Simulation summary

| Compound | Space group | Case | Functional | Result | expt. |
|---|---|---|---|---|---|
| NiAs-type RhBi | P63/mmc | - | DFT-r2SCAN | mass density 12.32 g/cc; E_hull (compound itself excluded from the hull) -27 meV/atom; cohesive energy per atom 4.05 eV per atom; DOS(EF) 0.59 per eV per atom | density 12.5 g/cm³ (X-ray) |
| NiAl2O4 | Imma | (110) surface | r²SCAN+U | IP 5.90 eV | - |